Computed values

According to HSE06, a Pd interstitial defect (Pdᵢ) in ZB indium monophosphide has a distance from the Pd atom to its nearest neighbour, P (charge +1) of 2.40 Å and a distance from the Pd atom to its nearest neighbour, P (charge 0) of 2.46 Å.